Task: estimate the r2SCAN + T-matrix and Boltzmann transport result for a B-on-Hf substitution (B_Hf) in monoclinic HfO2 (B relaxed into a vacancy–B_i-like complex with q = +3, phonon–electron scattering omitted, directional avg.) (remark: this method missed its lab check on dopants that give free carriers; the defect's scattering is probably a little low; the host's anharmonic force constants fit less well than usual).
Answer: κ_lat(300 K) at a defect concentration of 1×10¹⁷ cm⁻³ 13.0 W/mK, lattice thermal conductivity (LTC) with 1 × 10^18 defects/cm^3 at T = 300 K 13.0 W/mK, κ_lat(300 K) at a defect concentration of 1×10¹⁹ cm⁻³ 12.3 W/mK, lattice heat conductivity for 1 × 10²⁰ defects per cubic centimetre at 300 K 9.05 W/mK and lattice thermal conductivity κL (300 K, 1e21 defects/cm³) 4.07 W/mK

Q: What does r2SCAN molecular dynamics give for one impact of a neutral 25 eV Ne atom on initially clean buckled-dimer Si(100)-p(2×2) with 13.5 F atoms added per nm² (θ = 0°, aim point 0.1 Å from the topmost Si atom, impact parameters 1.30 Å to F at 0.8 Å above the top and 1.50 Å to F at 0.6 Å above the top, T = 0 K, depth positive below the host's topmost atom and negative above) (remark: one trajectory, not a mean)?
A: The depth coordinate of the projectile at time 34.4 fs is -1.67 Å, the depth coordinate of the projectile at time 43.4 fs is -2.16 Å, the depth coordinate of the projectile at time 52.3 fs is -2.66 Å, the depth coordinate of the projectile at time 61.2 fs is -3.17 Å and the depth coordinate of the projectile at time 70.1 fs is -3.67 Å.

Task: estimate the DFT (r2SCAN) result for solute Cd atoms in TiB2 [P6/mmm, No. 191] (element-rich limits at μi = μi(pure element) or where a vacancy formation energy reaches zero, other compounds neglected) (remark: this method missed its lab check; may not be converged with the cell's size; this route is in doubt).
Answer: equilibrium Ea for Ti-vacancy-assisted diffusion from the ground-state site, Ti-rich 10.78 eV and equilibrium activation energy for diffusion by the Ti vacancy mechanism, relative to its most stable site (B-rich limit) 7.21 eV

Task: estimate the DFT (r2SCAN) result for Al-doped 4H-SiC (P6₃mc, 0.781% of C sites substituted, 3.8×10²⁰ cm⁻³) (periodic array of neutral dopants, site beside 4 Si (quasi-cubic), at the undoped r2SCAN lattice, a competing form, moved to the site beside 4 Si (hexagonal), site symmetry 3m) (remark: not checked against measurements).
Answer: energy above the most stable configuration (3m site symmetry) 0.01 eV, mean bond distance between the aluminum atom and its first neighbours 2.206 Å, minimum nearest-neighbour distance of Al 2.197 Å, maximum Al–ligand bond length 2.209 Å, Al off-centering distance 0.03 Å and total spin moment per impurity 1 μB

Task: estimate the HSE06 at r2SCAN's lattice result for the vacancy-N pair (Va_Y–N_O) in cubic Y2O3 (defect charge +2, C1 point symmetry).
Answer: mean separation of the defect's nitrogen atom from 2 neighbouring oxygen atoms 1.248 Å

Q: What does transition-state theory on r2SCAN+rVV10 give for the reaction Ga(CH3)3(g) + H* → Ga(CH3)2* + CH4(g) (exchange with a surface group; the molecule's C atom bonds to the surface group's H atom, and the rest of the molecule stays on the surface) at a surface N adatom on H-covered 2×2 GaN(0001) with adsorbed N adatoms (slab model with a 1.05 nm² lateral cell) (remark: not checked against measurements; a lower path may exist)?
A: The lg(k/s⁻¹), adsorbed state → TS, at 700 °C is 7.8, the lg(k/s⁻¹), adsorbed state → TS, at 900 °C is 8.7 and the lg(k/s⁻¹), adsorbed state → TS, at 1100 °C is 9.3.

Q: What does hybrid DFT (HSE06) give for Sc on Hf's site next to a vacancy of O in HfZrO4 [Pc] (on the O site with 2 Hf + 1 Zr neighbours at a mean 2.11 Å, net spin 1 μB at charge -2 and 0 μB at charge -3, in a metastable form at charge -2) (remark: the pair isn't bound at some charges)?
A: The ΔQ (-2/-3) is 4.88 amu^½ Å and the largest atom displacement on changing charge state, -2/-3 is 0.48 Å.

Q: What does hybrid DFT (HSE06) give for interstitial O near the interface of amorphous Al2O3 on amorphous In3GaZn2O8 (2.4 Å into the amorphous In3GaZn2O8 from interface 1, bonded to 2 Ga + 1 O at charge +2, bonded to 2 Ga + 1 Zn at charge -2) (remark: one site in one model; a metastable level; the glass itself may hold the carrier; the defect moves or rebonds away from this site; its depth differs with its charge; this method missed its lab check; includes rebonding)?
A: The ΔQ (0/-1) is 18.0 amu^½ Å.

Q: What does LAK on r2SCAN geometries give for an O atom (neighbours Ga at 2.05 Å (which has 5 O), In at 2.14 Å (5 O), In at 2.16 Å (6 O), In at 2.25 Å (4 O); 5.12 Å from the defect) at an O vacancy with one H 6.0 Å away (charge 0; as H on metal; the missing O was bonded to 1 In and 2 Ga; the metals nearest to the vacant site are In at 2.0 Å, Zn at 2.2 Å, Ga at 2.5 Å, Ga at 3.0 Å and In at 3.1 Å) in amorphous In-Ga-Zn-O (In:Ga:Zn = 2:3:1) (remark: not checked against measurements; a learned potential made the glass; this form is never the stable one in HSE06)?
A: The ¹⁷O Fermi contact term is -68.7 MHz, the principal value of A(¹⁷O) with the smallest magnitude is -57.0 MHz, the principal value of A(¹⁷O) with the second-largest magnitude is -57.2 MHz and the principal value of A(¹⁷O) with the largest magnitude is -91.9 MHz.

Task: estimate the LDA on r2SCAN+rVV10 geometries result for a T-phase (P4mm) BaTiO3 (001) layer between two grounded Pt (001) contacts (17 cation layers, BaO-terminated, -3% biaxial strain, fcc Pt strained to match the film, abrupt interfaces, single domain) (remark: the same calculation in r2SCAN+rVV10 missed its lab check; includes any change in the interface's bonding).
Answer: electron barrier change ΔΦn upon polarization switching (away from the electrode minus toward it) -0.25 eV

Task: estimate the DFT (r2SCAN) result for the As-on-Si substitutional center near the interface of SiO2 with the polar basal planes of 4H-SiC (2.5 Å into the amorphous SiO2 from interface 2, the C face, (000-1), of 4H-SiC against SiO2, at a site bonded to 1 C + 3 O) (remark: one site in one model; shallow levels aren't counted; its depth differs with its charge).
Answer: thermodynamically stable charge state with EF at the 4H-SiC valence band maximum 1 e and stable charge state at the CBM of 4H-SiC -1 e

Q: What does LAK on r2SCAN geometries give for a Ga atom (bonded to 4 O; 2.62 Å from the defect) at an O vacancy holding two H (charge 0; as two H on metals; the missing O was bonded to 3 Ga; nearest metals Ga at 1.9 Å, Ga at 2.3 Å, Ga at 2.7 Å, Ga at 3.0 Å and Ga at 3.3 Å) in a-InGaO (In:Ga = 1:2) (remark: such values missed their lab check; a learned potential made the glass; includes a lasting rearrangement of the glass; the sign means little, as η is near 1)?
A: The ⁷¹Ga quadrupole coupling constant (C_Q) is -18.9 MHz.

Task: estimate the DD-PBE0 on r2SCAN geometries result for interstitially incorporated Ni in amorphous ZrO2 (q = 0, mean over supercells) (remark: not checked against measurements; a learned potential made the glass; an electronic state is unsure).
Answer: migration energy barrier to a distance of 10 Å, referenced to the lowest site 1.90 eV

Q: What does B2GP-PLYP-D3(BJ)//ωB97X-D3(BJ) give for the gas-phase dissociative electron attachment e⁻ + PH2(NiPr2) → PH(NiPr2)⁻ + H (remark: not checked against measurements)?
A: The thermodynamic threshold energy at 0 K is 2.39 eV.

Q: What does PBEsol on r2SCAN geometries give for Sn_Zr substitutional defect in amorphous Zr41Si11N48 (site-averaged) (remark: not checked against measurements; a learned potential made the glass)?
A: The substitutional formation energy referenced to bulk Sn and bulk Zr is 4.28 eV.

Task: estimate the hybrid DFT (HSE06) result for the Cu-Hf pair (Cu_i–Hf_Si) in low quartz (SiO2) (charge 0, spin 1/2, about C1 symmetry, nucleus: Si with 4 O at 1.59 to 1.62 Å, 4.72 Å from the atom with the most spin) (remark: this charge is never the stable one).
Answer: spin density integrated over the atom's Voronoi cell 0.002 electrons, site-projected net spin of s character (PAW sphere) 0.001 electrons and l = 1 component of the spin population in the atom's PAW sphere 0.001 electrons